Computed values

Formula & Symmetry & System & Functional & Theoretical smallest direct gap [eV] \\
\hline
orthorhombic CdClCsI2 & Pmmm & (010) biaxial strain, ε = +1% & HSE06@PBE & 2.620 \\
monoclinic GeO8Si2Sn & Pm & (001) biaxial strain, ε∥ = +1.5%, ε⊥ = 0 & HSE06@PBE & 3.831 \\